PBEsol run on 2H-SiGe(101̄0) slab, slab thickness 10.1 Å, H-passivated finished: surface energy referenced to the bulk and molecular H₂ = 0.243 J m⁻²
PBE run on zinc-blende SnGe(110) slab, slab thickness 10.8 Å, H-passivated (remark: doubtful: it includes the strain energy of another functional's geometry) finished: surface energy referenced to the bulk and molecular H₂ = 0.421 J m⁻²
PBE run on 4H-Ge (P63/mmc), (0001) surface, 13.4 Å film, hydrogen-capped finished: surface energy referenced to the bulk and molecular H₂ = 0.238 J m⁻²
MACE-MPA-0 (machine-learned potential) run on SiSn(001) slab (Pmma, no. 51), slab thickness 6.0 Å, H-passivated finished: surface energy referenced to the bulk and molecular H₂ = 0.884 J m⁻²
PET-MAD-S 1.6 (machine-learned potential) run on hexagonal diamond tin(101̄1) slab, slab thickness 8.8 Å, H-passivated finished: surface energy referenced to the bulk and molecular H₂ = 0.627 J m⁻²
MS2 run on Si3Ge2Sn (Imm2), (010) surface, 8.1 Å film, hydrogen-capped (remark: doubtful: it includes the strain energy of another functional's geometry) finished: surface energy referenced to the bulk and molecular H₂ = 0.130 J m⁻²
PBE run on Ge₃Sn(101̄0) slab (P3̄m1, no. 164), slab thickness 14.4 Å, H-passivated (remark: doubtful: it includes the strain energy of another functional's geometry) finished: surface energy referenced to the bulk and molecular H₂ = 0.326 J m⁻²
r2SCAN run on 4H-silicon carbide(101̄0) slab, slab thickness 10.7 Å, H-passivated finished: surface energy referenced to the bulk and molecular H₂ = -0.011 J m⁻²